Task: estimate the r²SCAN result for a defect pair of a tin dopant on a hafnium site and a missing oxygen atom (SnHf–VO) in baddeleyite-type HfO₂ (O site, CN = 3 (Hf), d_avg = 2.08 Å, M = 1 μB (q = +1), 0 μB (q = 0)) (remark: one charge is never the lowest (negative U); the host also self-traps holes; such energies were too low in their lab check).
Answer: vertical emission energy for recombination of a valence band hole with the defect in charge state 0 0.72 eV and vertical optical ionization energy, hole to the valence band, initial charge state +1 3.27 eV